Calculated properties

La2Pd4AsP3 [Amm2]
functional: DFT (r2SCAN)
average distance from P to its 5 nearest neighbors: 2.448 Å